Simulation summary

According to N12, ordered Cd₀.₆Zn₀.₄S₀.₂Te₀.₈ (R3m) has an effective mass of electrons of 0.08 m_e.